Simulation summary

formula; space group; method; result
tetragonal TiRhPdZn; I-4m2; r2SCAN; "n(Ti 3d) per atom summed over filled states 2.8; Ti 3d-band center vs. E_F (occupied states) -2.52 eV; n(Rh 4d) per atom summed over filled states 8.5; Rh 4d-band center vs. E_F (occupied states) -2.84 eV; n(Pd 4d) per atom summed over filled states 9.3; Pd 4d-band center vs. E_F (occupied states) -3.97 eV"
tetragonal CaZn4; I4/mmm; r2SCAN; "n(Zn 3d) per atom summed over filled states 10; Zn 3d-band center vs. E_F (occupied states) -7.65 eV"